{"compound": "Y2Pt4In3Si", "space_group": "P-4m2", "method": "r2SCAN", "mean Bader basin volume (Y) [Å³]": 16.6, "mean Bader basin volume (Pt) [Å³]": 25.2, "mean Bader basin volume (In) [Å³]": 18.4, "mean Bader basin volume (Si) [Å³]": 16.0}
{"compound": "V4AlSnC2", "space_group": "P-6m2", "method": "r2SCAN", "mean Bader basin volume (V) [Å³]": 9.9, "mean Bader basin volume (Al) [Å³]": 17.6, "mean Bader basin volume (Sn) [Å³]": 21.4, "mean Bader basin volume (C) [Å³]": 10.9}
{"compound": "triclinic ZnVO3", "space_group": "No. 2", "method": "r2SCAN+U", "mean Bader basin volume (Zn) [Å³]": 9.5, "mean Bader basin volume (V) [Å³]": 6.9, "mean Bader basin volume (O) [Å³]": 11.8}
{"compound": "triclinic Mn2VO4", "space_group": "No. 1", "method": "r2SCAN+U", "mean Bader basin volume (Mn) [Å³]": 10.4, "mean Bader basin volume (V) [Å³]": 7.4, "mean Bader basin volume (O) [Å³]": 12.8}
{"compound": "triclinic C10H8Cl2N2S2Si", "space_group": "No. 2", "method": "r2SCAN+rVV10", "mean Bader basin volume (N) [Å³]": 12.1, "mean Bader basin volume (H) [Å³]": 6.3, "mean Bader basin volume (Si) [Å³]": 4.1, "mean Bader basin volume (C) [Å³]": 10.4, "mean Bader basin volume (S) [Å³]": 28.5, "mean Bader basin volume (Cl) [Å³]": 32.0}
{"compound": "orthorhombic TaNiB3", "space_group": "No. 63", "method": "r2SCAN", "mean Bader basin volume (Ta) [Å³]": 10.9, "mean Bader basin volume (Ni) [Å³]": 9.7, "mean Bader basin volume (B) [Å³]": 7.7}
{"compound": "BaNi2P2", "space_group": "Fddd", "method": "r2SCAN", "mean Bader basin volume (Ba) [Å³]": 24.5, "mean Bader basin volume (Ni) [Å³]": 13.0, "mean Bader basin volume (P) [Å³]": 19.9}
{"compound": "tetragonal Bi2Cu2ScO4S2", "space_group": "No. 139", "method": "r2SCAN+rVV10", "mean Bader basin volume (Bi) [Å³]": 19.2, "mean Bader basin volume (Cu) [Å³]": 11.7, "mean Bader basin volume (Sc) [Å³]": 8.6, "mean Bader basin volume (O) [Å³]": 12.6, "mean Bader basin volume (S) [Å³]": 22.2}
{"compound": "rhombohedral Mn2Rh4GaGe", "space_group": "No. 166", "method": "r2SCAN", "mean Bader basin volume (Mn) [Å³]": 9.9, "mean Bader basin volume (Rh) [Å³]": 16.4, "mean Bader basin volume (Ga) [Å³]": 11.4, "mean Bader basin volume (Ge) [Å³]": 12.7}
{"compound": "orthorhombic MgGa3Sn", "space_group": "No. 59", "method": "r2SCAN", "mean Bader basin volume (Mg) [Å³]": 7.6, "mean Bader basin volume (Ga) [Å³]": 22.8, "mean Bader basin volume (Sn) [Å³]": 28.8}
{"compound": "trigonal magnesium orthosilicate", "space_group": "No. 164", "method": "r2SCAN", "mean Bader basin volume (Mg) [Å³]": 4.7, "mean Bader basin volume (Si) [Å³]": 2.8, "mean Bader basin volume (O) [Å³]": 15.2}
{"compound": "RbCoMoCl6", "space_group": "C2", "method": "r2SCAN+U+rVV10", "mean Bader basin volume (Rb) [Å³]": 28.3, "mean Bader basin volume (Co) [Å³]": 10.5, "mean Bader basin volume (Mo) [Å³]": 14.0, "mean Bader basin volume (Cl) [Å³]": 30.1}
{"compound": "FeIn2AlO6", "space_group": "R3", "method": "r2SCAN+U", "mean Bader basin volume (Fe) [Å³]": 7.7, "mean Bader basin volume (In) [Å³]": 11.7, "mean Bader basin volume (Al) [Å³]": 3.3, "mean Bader basin volume (O) [Å³]": 12.3}
{"compound": "monoclinic La8Co2Pt3", "space_group": "No. 12", "method": "r2SCAN", "mean Bader basin volume (La) [Å³]": 31.3, "mean Bader basin volume (Co) [Å³]": 26.7, "mean Bader basin volume (Pt) [Å³]": 33.8}
{"compound": "MnGaAlO4", "space_group": "Cmcm", "method": "r2SCAN+U", "mean Bader basin volume (Mn) [Å³]": 9.8, "mean Bader basin volume (Ga) [Å³]": 8.8, "mean Bader basin volume (Al) [Å³]": 3.6, "mean Bader basin volume (O) [Å³]": 14.1}
{"compound": "tetragonal SrPt2Bi4", "space_group": "No. 136", "method": "r2SCAN+rVV10", "mean Bader basin volume (Sr) [Å³]": 20.6, "mean Bader basin volume (Pt) [Å³]": 27.4, "mean Bader basin volume (Bi) [Å³]": 28.1}